Q: What does r²SCAN+D4 give for Cl6 O1 Se1 Si1 [P-1]?
A: The magnetic moment per atom is 0.00 μB per atom.

Task: estimate the PET-MAD, by classical dynamics result for Ni1 Pt1 Ta1 [Pbcm] (temperature: 1600).
Answer: mean linear thermal expansion coefficient from 300 to 1600 K by molecular dynamics with a universal interatomic potential 10.0 ppm/K